DFT results

Mn1 Mo1 O6 Sn1 (P4₂nm) was studied in r²SCAN+U, where its electron density-of-states effective mass equals 0.87 m_0, its effective density of states for electrons at T = 300 K equals 2e+19 cm⁻³, its ΔE to next CB (same spin) equals 0.39 eV, its opposite-spin CB edge relative to the overall CB minimum equals 1.28 eV, its hole effective mass equals 7.4 m_0 and its valence-band density-of-states effective mass equals 7.7 m_0.

Cl12 Cs4 In1 Mn3 (Im3̄m) was studied in r²SCAN+U+rVV10, where its electron density-of-states effective mass equals 2.5 m_0, its effective density of states for electrons at T = 300 K equals 1e+20 cm⁻³, its ΔE to next CB (same spin) equals 2.01 eV, its hole effective mass equals 0.88 m_0, its valence-band density-of-states effective mass equals 0.80 m_0 and its effective DOS N_v (T = 300 K) equals 1.8e+19 cm⁻³.

C₆H₄CuN₆O₄ (C2/m) was studied in r²SCAN+rVV10, where its electron density-of-states effective mass equals 19 m_0, its effective density of states for electrons at T = 300 K equals 2e+21 cm⁻³, its ΔE to next CB (same spin) equals 0.23 eV, its hole effective mass equals 13 m_0, its hole effective mass parallel to the layers equals 9.5 m_0 and its valence-band density-of-states effective mass equals 12 m_0.

Within r2SCAN, Ac1 N4 Pa1 Sr2 (P2/m) is found to have an electron density-of-states effective mass of 0.53 m_0, an effective density of states for electrons at T = 300 K of 9.6e+18 cm⁻³, a ΔE to next CB of 0.54 eV, a hole effective mass of 0.99 m_0, a valence-band density-of-states effective mass of 1.5 m_0 and an effective DOS N_v (T = 300 K) of 4.7e+19 cm⁻³.

KFeGaF6 (C2/c) was studied in r²SCAN+U, where its electron density-of-states effective mass equals 0.38 m_0, its effective density of states for electrons at T = 300 K equals 5.9e+18 cm⁻³, its ΔE to next CB (same spin) equals 0.76 eV, its opposite-spin CB edge relative to the overall CB minimum equals 0.12 eV, its valence-band density-of-states effective mass equals 27 m_0 and its effective DOS N_v (T = 300 K) equals 3.6e+21 cm⁻³.

Br8 Na2 V3 (R3̄m) was studied in r²SCAN+U+rVV10, where its electron density-of-states effective mass equals 3.6 m_0, its effective density of states for electrons at T = 300 K equals 1.7e+20 cm⁻³, its ΔE to next CB (same spin) equals 0.02 eV, its hole effective mass equals 18 m_0, its valence-band density-of-states effective mass equals 9.5 m_0 and its effective DOS N_v (T = 300 K) equals 7.4e+20 cm⁻³.

Pb5 Ra1 S6 (C2/m) was studied in r²SCAN+rVV10, where its electron density-of-states effective mass equals 0.26 m_0, its effective density of states for electrons at T = 300 K equals 3.4e+18 cm⁻³, its ΔE to next CB equals 0.56 eV, its hole effective mass equals 0.46 m_0, its valence-band density-of-states effective mass equals 0.76 m_0 and its effective DOS N_v (T = 300 K) equals 1.7e+19 cm⁻³.

F5 Na1 Ti1 (C2/c) was studied in r2SCAN, where its electron density-of-states effective mass equals 18 m_0, its effective density of states for electrons at T = 300 K equals 1.9e+21 cm⁻³, its ΔE to next CB equals 0.10 eV, its hole effective mass equals 10 m_0, its valence-band density-of-states effective mass equals 9.0 m_0 and its effective DOS N_v (T = 300 K) equals 6.7e+20 cm⁻³.

K2PrI5 (Pnma) was studied in r²SCAN+rVV10, where its electron density-of-states effective mass equals 3.2 m_0, its effective density of states for electrons at T = 300 K equals 1.4e+20 cm⁻³, its ΔE to next CB equals 0.00 eV, its hole effective mass equals 3.8 m_0, its valence-band density-of-states effective mass equals 3.2 m_0 and its effective DOS N_v (T = 300 K) equals 1.4e+20 cm⁻³.

As3 Ga1 Na6 (P1̄) was studied in r2SCAN, where its electron density-of-states effective mass equals 0.18 m_0, its effective density of states for electrons at T = 300 K equals 1.9e+18 cm⁻³, its ΔE to next CB equals 0.38 eV, its hole effective mass equals 2.4 m_0, its valence-band density-of-states effective mass equals 5.6 m_0 and its effective DOS N_v (T = 300 K) equals 3.3e+20 cm⁻³.

Ba2AlSiP (P21/m) was studied in r²SCAN+rVV10, where its electron density-of-states effective mass equals 1.6 m_0, its effective density of states for electrons at T = 300 K equals 5e+19 cm⁻³, its ΔE to next CB equals 0.00 eV, its hole effective mass equals 0.34 m_0, its valence-band density-of-states effective mass equals 0.81 m_0 and its effective DOS N_v (T = 300 K) equals 1.8e+19 cm⁻³.

Within r²SCAN+rVV10, Cl5 K1 Rb2 Zn1 (I4/mcm) is found to have an electron density-of-states effective mass of 0.45 m_0, an effective density of states for electrons at T = 300 K of 7.6e+18 cm⁻³, a ΔE to next CB of 1.38 eV, a hole effective mass of 6.9 m_0, a valence-band density-of-states effective mass of 14 m_0 and an effective DOS N_v (T = 300 K) of 1.3e+21 cm⁻³.

Within r²SCAN+rVV10, As1 Br6 K1 Li2 (R3̄) is found to have an electron density-of-states effective mass of 5.3 m_0, an effective density of states for electrons at T = 300 K of 3e+20 cm⁻³, a ΔE to next CB of 0.04 eV, a hole effective mass of 3.4 m_0, a valence-band density-of-states effective mass of 13 m_0 and an effective DOS N_v (T = 300 K) of 1.2e+21 cm⁻³.

Ac1 Fr1 Po2 (R3̄m) was studied in r²SCAN+rVV10, where its electron density-of-states effective mass equals 1.2 m_0, its effective density of states for electrons at T = 300 K equals 3.3e+19 cm⁻³, its ΔE to next CB equals 1.72 eV, its hole effective mass equals 0.78 m_0, its valence-band density-of-states effective mass equals 1.5 m_0 and its effective DOS N_v (T = 300 K) equals 4.4e+19 cm⁻³.

H4 N12 P6 Sr1 (Fmm2) was studied in r2SCAN, where its electron density-of-states effective mass equals 0.87 m_0, its effective density of states for electrons at T = 300 K equals 2e+19 cm⁻³, its ΔE to next CB equals 0.19 eV, its hole effective mass equals 4.6 m_0, its valence-band density-of-states effective mass equals 6.7 m_0 and its effective DOS N_v (T = 300 K) equals 4.3e+20 cm⁻³.

Cd2 Cl4 F3 Rb3 (Imm2) was studied in r²SCAN+rVV10, where its electron density-of-states effective mass equals 0.47 m_0, its effective density of states for electrons at T = 300 K equals 8.1e+18 cm⁻³, its ΔE to next CB equals 1.06 eV, its hole effective mass equals 1.7 m_0, its valence-band density-of-states effective mass equals 4.0 m_0 and its effective DOS N_v (T = 300 K) equals 2e+20 cm⁻³.

Within r²SCAN+rVV10, K1 Nb1 Se4 Sr1 (P2₁/m) is found to have an electron density-of-states effective mass of 1.5 m_0, an effective density of states for electrons at T = 300 K of 4.4e+19 cm⁻³, a ΔE to next CB of 0.29 eV, a hole effective mass of 1.0 m_0, a valence-band density-of-states effective mass of 3.2 m_0 and an effective DOS N_v (T = 300 K) of 1.4e+20 cm⁻³.

SnW2O8 (P2/c) was studied in r2SCAN, where its electron density-of-states effective mass equals 0.89 m_0, its effective density of states for electrons at T = 300 K equals 2.1e+19 cm⁻³, its ΔE to next CB equals 0.57 eV, its hole effective mass equals 7.0 m_0, its valence-band density-of-states effective mass equals 11 m_0 and its effective DOS N_v (T = 300 K) equals 9.1e+20 cm⁻³.

Ag2 Mn1 O6 Tl2 (C2/m) was studied in r2SCAN, where its electron density-of-states effective mass equals 0.49 m_0, its effective density of states for electrons at T = 300 K equals 8.5e+18 cm⁻³, its ΔE to next CB (same spin) equals 0.90 eV, its hole effective mass equals 2.0 m_0, its valence-band density-of-states effective mass equals 3.1 m_0 and its effective DOS N_v (T = 300 K) equals 1.3e+20 cm⁻³.

Bi1 Br3 Ca3 (Pm3̄m) was studied in r²SCAN+rVV10, where its electron density-of-states effective mass equals 1.3 m_0, its effective density of states for electrons at T = 300 K equals 3.6e+19 cm⁻³, its ΔE to next CB equals 0.00 eV, its hole effective mass equals 0.47 m_0, its valence-band density-of-states effective mass equals 0.91 m_0 and its effective DOS N_v (T = 300 K) equals 2.2e+19 cm⁻³.

Au2 K2 Np1 Se4 (C2/m) was studied in r²SCAN+rVV10, where its electron density-of-states effective mass equals 4.6 m_0, its effective density of states for electrons at T = 300 K equals 2.5e+20 cm⁻³, its ΔE to next CB (same spin) equals 0.03 eV, its hole effective mass equals 0.93 m_0, its valence-band density-of-states effective mass equals 2.2 m_0 and its effective DOS N_v (T = 300 K) equals 8.1e+19 cm⁻³.

C8H12N6O7 (P21) was studied in r²SCAN+rVV10, where its electron density-of-states effective mass equals 8.2 m_0, its effective density of states for electrons at T = 300 K equals 5.8e+20 cm⁻³, its ΔE to next CB equals 0.00 eV, its hole effective mass equals 27 m_0, its valence-band density-of-states effective mass equals 13 m_0 and its effective DOS N_v (T = 300 K) equals 1.2e+21 cm⁻³.

Within r2SCAN, BaSrCaWO6 (P222) is found to have an electron density-of-states effective mass of 1.1 m_0, an effective density of states for electrons at T = 300 K of 3e+19 cm⁻³, a ΔE to next CB of 0.06 eV, a hole effective mass of 3.7 m_0, a valence-band density-of-states effective mass of 4.5 m_0 and an effective DOS N_v (T = 300 K) of 2.4e+20 cm⁻³.

Within r²SCAN+rVV10, C₅H₉NO (P2₁/c) is found to have an electron density-of-states effective mass of 3.0 m_0, an effective density of states for electrons at T = 300 K of 1.3e+20 cm⁻³, a ΔE to next CB of 0.00 eV, a hole effective mass of 4.8 m_0, a valence-band density-of-states effective mass of 6.1 m_0 and an effective DOS N_v (T = 300 K) of 3.8e+20 cm⁻³.